Simulation summary

1. SrLaAl6 [P4/nmm]: r2SCAN meta-GGA mean atomic volume 23 Å^3/atom
2. LaRh [P6₃/mmc, hexagonal]: GGA-PBEsol net magnetic moment μ 0.0 μB/atom
3. Ba₂PtAu [Fm-3m, cubic], (111)-oriented surface: r2SCAN meta-GGA surface energy per unit area 0.6 J/m²
4. K₄InCl₅ [I4/m, tetragonal]: HSE06 hybrid DFT calculated E_gap 4.0 eV